Simulation summary

compound, symmetry, functional, energy of formation [eV/atom]
Ca₃Se₂Cl₂, No. 166, r2SCAN+rVV10, -2.5
Y₂Co₁₇, No. 166, DFT-r2SCAN, -0.1
MnAs₂O₆, No. 162, r2SCAN+U, -1.6
HfV2O6, P42/mnm, r2SCAN+U, -2.9